Simulation summary

* Al2O3, Na interstitial migration, θ-phase, +1 charge state: r2SCAN (remark: this method missed its lab check) energy barrier to migration along [0 1 0] 0.37 eV
* LiTaO3 in No. 161, Al interstitial migration, rhombohedral, +3 charge state: HSE06 migration barrier within the (0 0 1) plane 2.39 eV
* ordered Hf0.5Zr0.5O2, Mg interstitial migration, ordered ferroelectric, +2 charge state: HSE06 (remark: this method missed its lab check) energy barrier to migration along [1 0 0] 2.45 eV
* HfO2 in No. 29, Al interstitial migration, polar orthorhombic, +3 charge state: HSE06 (remark: 1 of the search's elastic bands or relaxations gave no result, which could hide a lower path) migration energy (Em) parallel to [0 0 1] 2.26 eV
* TaN in No. 187, diffusion of Ta-site Cr via Ta vacancies, WC-type: r2SCAN migration barrier within the (0 0 1) plane 3.22 eV, max. ETS over solute jumps 2.29 eV, three-dimensional diffusion barrier (upper limit) 4.24 eV
* HfSiO4 in No. 141, Au interstitial migration, zircon-type, -1 charge state: r2SCAN migration energy (Em) parallel to [0 0 1] 0.39 eV, three-dimensional diffusion barrier (upper limit) 1.04 eV
* K2AuSb in Cmcm, K migration by the vacancy mechanism, charge: 1, path: the easiest: HSE06 on a learned potential's paths activation barrier for hopping 0.21 eV
* Si in Fd-3m, K migration by the interstitial mechanism, diamond-cubic, charge +1: HSE06 migration energy (Em) for three-dimensional transport 1.50 eV
* TiO2 in No. 136, diffusion of Ti-site Al via Ti vacancies, rutile, -5 charge state: HSE06 (remark: The guest and the vacancy have formal charges of one sign, so they may repel, and be kept together only by the definition) migration energy (Em) for three-dimensional transport 1.54 eV, max. ETS over solute jumps 1.54 eV
* ordered Si0.5Ge0.5, Pt interstitial migration, ordered zinc-blende, neutral: RPA+ on r²SCAN's orbitals migration energy barrier for 3D percolation 0.53 eV
* CdTe, Zr interstitial migration, zinc-blende, +4 charge state: HSE06 (remark: this method missed its lab check) migration energy barrier for 3D percolation 1.66 eV
* In2O3, He interstitial migration, bixbyite, neutral: r2SCAN (remark: this method missed its lab check) migration energy barrier for 3D percolation 0.96 eV
* BN, Ru interstitial migration, zinc-blende, +2 charge state: r2SCAN (remark: this method missed its lab check) migration energy barrier for 3D percolation 3.70 eV
* Y3Al5O12, Cu interstitial migration, garnet, +1 charge state: RPA+ on r²SCAN's orbitals (remark: this method missed its lab check) migration energy barrier for 3D percolation 0.47 eV
* La2O3 in P-3m1, Br migration by the interstitial mechanism, hexagonal, charge +1: r2SCAN migration barrier within the (0 0 1) plane 2.39 eV, three-dimensional diffusion barrier (upper limit) 3.17 eV
* ZnS in No. 216, Co interstitial migration, zinc-blende, +1 charge state, unpaired electrons: 2: r2SCAN migration energy (Em) for three-dimensional transport 0.59 eV